Task: estimate the r2SCAN+rVV10 and r2SCAN result for hexagonal GaAlTe2 (#187) (remark: signs depend on the cell's orientation).
Answer: piezoelectric strain coefficient (d22) 1.8 pC/N

Q: What does r2SCAN give for rhombohedral Zn3GaRhO6 (#160) (remark: signs depend on the cell's orientation)?
A: The piezoelectric strain coefficient (d15) is -2.8 pC/N, the piezoelectric strain coefficient (d22) is 0.7 pC/N, the piezoelectric strain coefficient (d31) is -0.7 pC/N and the piezoelectric strain coefficient (d33) is 1.7 pC/N.

Task: estimate the r2SCAN+rVV10 and r2SCAN result for hexagonal LiBaAs (#187) (remark: signs depend on the cell's orientation).
Answer: piezoelectric strain coefficient (d22) -5.2 pC/N

Task: estimate the r2SCAN+rVV10 and r2SCAN result for chalcopyrite AgAlTe2 (remark: signs depend on the cell's orientation).
Answer: piezoelectric strain coefficient (d14) 5.6 pC/N and piezoelectric strain coefficient (d36) 0.2 pC/N

Task: estimate the r2SCAN+rVV10 and r2SCAN result for tetragonal AgCuAl2Te4 (#121) (remark: signs depend on the cell's orientation).
Answer: piezoelectric strain coefficient (d14) 0.7 pC/N and piezoelectric strain coefficient (d36) -0.2 pC/N

Task: estimate the r2SCAN+U and HSE06 result for monoclinic SrLaFeRuO6 (#7) (remark: signs depend on the cell's orientation).
Answer: piezoelectric strain coefficient (d31) 0.5 pC/N, piezoelectric strain coefficient (d32) -0.3 pC/N, piezoelectric strain coefficient (d33) -0.3 pC/N and piezoelectric strain coefficient (d35) -1.9 pC/N

Q: What does r2SCAN give for LaBi3Ti3O12 (Pc) (remark: signs depend on the cell's orientation)?
A: The piezoelectric strain coefficient (d11) is 1.1 pC/N, the piezoelectric strain coefficient (d12) is 6.0 pC/N, the piezoelectric strain coefficient (d13) is -1.9 pC/N, the piezoelectric strain coefficient (d15) is -8.9 pC/N, the piezoelectric strain coefficient (d24) is 79.8 pC/N and the piezoelectric strain coefficient (d26) is -8.2 pC/N.

Task: estimate the r2SCAN result for triclinic La3Y13O24 (#1) (remark: signs depend on the cell's orientation).
Answer: piezoelectric strain coefficient (d31) 0.1 pC/N, piezoelectric strain coefficient (d32) -0.1 pC/N, piezoelectric strain coefficient (d33) -0.6 pC/N, piezoelectric strain coefficient (d34) 0.2 pC/N, piezoelectric strain coefficient (d35) 0.1 pC/N and piezoelectric strain coefficient (d36) -0.3 pC/N

Task: estimate the r2SCAN result for MgZn4O5 (P3m1) (remark: signs depend on the cell's orientation).
Answer: piezoelectric strain coefficient (d15) 11.8 pC/N, piezoelectric strain coefficient (d22) -0.1 pC/N, piezoelectric strain coefficient (d31) 6.1 pC/N and piezoelectric strain coefficient (d33) -13.2 pC/N

Q: What does r2SCAN+U and HSE06 give for Cu3Fe4V6O24 (P1) (remark: signs depend on the cell's orientation)?
A: The piezoelectric strain coefficient (d11) is -0.7 pC/N, the piezoelectric strain coefficient (d12) is 0.1 pC/N, the piezoelectric strain coefficient (d13) is 0.5 pC/N, the piezoelectric strain coefficient (d14) is 0.7 pC/N, the piezoelectric strain coefficient (d15) is -0.6 pC/N and the piezoelectric strain coefficient (d16) is -0.6 pC/N.

Task: estimate the r2SCAN+rVV10 and r2SCAN result for tetragonal BaSe3 (#113) (remark: signs depend on the cell's orientation).
Answer: piezoelectric strain coefficient (d14) -6.2 pC/N and piezoelectric strain coefficient (d36) -7.1 pC/N

Task: estimate the r2SCAN result for monoclinic CuInAl4Se8 (#5) (remark: signs depend on the cell's orientation).
Answer: piezoelectric strain coefficient (d34) -3.4 pC/N and piezoelectric strain coefficient (d36) -0.7 pC/N

Task: estimate the r2SCAN result for bikitaite (LiAlSi2O6·H2O) (#1) (remark: signs depend on the cell's orientation).
Answer: piezoelectric strain coefficient (d11) 3.1 pC/N, piezoelectric strain coefficient (d12) -0.1 pC/N, piezoelectric strain coefficient (d13) -1.6 pC/N, piezoelectric strain coefficient (d14) 2.5 pC/N, piezoelectric strain coefficient (d15) -0.8 pC/N and piezoelectric strain coefficient (d16) -1.1 pC/N

Task: estimate the r2SCAN+rVV10 and r2SCAN result for trigonal MgZnSe2 (#156) (remark: signs depend on the cell's orientation).
Answer: piezoelectric strain coefficient (d15) 8.2 pC/N, piezoelectric strain coefficient (d22) 3.5 pC/N, piezoelectric strain coefficient (d31) 2.2 pC/N and piezoelectric strain coefficient (d33) -3.9 pC/N

Task: estimate the r2SCAN result for LaScGe2O7 (C2) (remark: signs depend on the cell's orientation).
Answer: piezoelectric strain coefficient (d34) -22.3 pC/N and piezoelectric strain coefficient (d36) 17.9 pC/N

Task: estimate the r2SCAN result for Zr2TiNi4Sb4 (I-42m) (remark: signs depend on the cell's orientation).
Answer: piezoelectric strain coefficient (d14) -2.2 pC/N and piezoelectric strain coefficient (d36) -1.4 pC/N

Task: estimate the r2SCAN+rVV10 and r2SCAN result for monoclinic In2Te3 (#9) (remark: signs depend on the cell's orientation).
Answer: piezoelectric strain coefficient (d11) 2.2 pC/N, piezoelectric strain coefficient (d12) 0.1 pC/N, piezoelectric strain coefficient (d13) 0.3 pC/N, piezoelectric strain coefficient (d15) 15.2 pC/N, piezoelectric strain coefficient (d24) 13.7 pC/N and piezoelectric strain coefficient (d26) 0.6 pC/N

Q: What does r2SCAN give for half-Heusler ZrPdSn (remark: signs depend on the cell's orientation)?
A: The piezoelectric strain coefficient (d14) is 1.6 pC/N.

Task: estimate the r2SCAN result for CaGeS2 (Pmc21) (remark: signs depend on the cell's orientation).
Answer: piezoelectric strain coefficient (d15) -17.8 pC/N, piezoelectric strain coefficient (d24) -27.8 pC/N, piezoelectric strain coefficient (d31) 12.6 pC/N, piezoelectric strain coefficient (d32) -19.5 pC/N and piezoelectric strain coefficient (d33) -18.5 pC/N

Task: estimate the r2SCAN result for tetragonal Hg2CdZnS4 (#121) (remark: signs depend on the cell's orientation).
Answer: piezoelectric strain coefficient (d14) -20.6 pC/N and piezoelectric strain coefficient (d36) -12.9 pC/N

Task: estimate the r2SCAN+U+rVV10 and PBEsol+U result for monoclinic V3WSe8 (#8) (remark: signs depend on the cell's orientation).
Answer: piezoelectric strain coefficient (d11) 3.1 pC/N, piezoelectric strain coefficient (d12) 0.0 pC/N, piezoelectric strain coefficient (d13) -1.1 pC/N, piezoelectric strain coefficient (d15) 1.0 pC/N, piezoelectric strain coefficient (d24) -11.8 pC/N and piezoelectric strain coefficient (d26) 3.2 pC/N

Q: What does PBEsol+U give for triclinic MnFeTi2O6 (#1) (remark: signs depend on the cell's orientation)?
A: The piezoelectric strain coefficient (d31) is 0.2 pC/N, the piezoelectric strain coefficient (d32) is -0.3 pC/N, the piezoelectric strain coefficient (d33) is 0.2 pC/N, the piezoelectric strain coefficient (d34) is -0.1 pC/N, the piezoelectric strain coefficient (d35) is -2.2 pC/N and the piezoelectric strain coefficient (d36) is -0.6 pC/N.

Q: What does r2SCAN+rVV10 and r2SCAN give for monoclinic Ga2AlAsTe3 (#8) (remark: signs depend on the cell's orientation)?
A: The piezoelectric strain coefficient (d11) is -1.5 pC/N, the piezoelectric strain coefficient (d12) is -0.9 pC/N, the piezoelectric strain coefficient (d13) is 0.2 pC/N, the piezoelectric strain coefficient (d15) is -5.4 pC/N, the piezoelectric strain coefficient (d24) is -1.8 pC/N and the piezoelectric strain coefficient (d26) is -1.6 pC/N.

Task: estimate the r2SCAN and HSE06 result for triclinic Ba3NbO6 (#1) (remark: signs depend on the cell's orientation).
Answer: piezoelectric strain coefficient (d31) 1.5 pC/N, piezoelectric strain coefficient (d32) -0.1 pC/N, piezoelectric strain coefficient (d33) -2.3 pC/N, piezoelectric strain coefficient (d34) -3.2 pC/N, piezoelectric strain coefficient (d35) 2.3 pC/N and piezoelectric strain coefficient (d36) 1.5 pC/N